Formula	Space group	System	Theory	E_surf [J/m^2]
germanium disulfide (GeS2)	Ibam, no. 72	(110) facet	DFT-r2SCAN	0.03
Sr12Ga4Al10O32Te	I-4	(100) surface	DFT-r2SCAN	1.00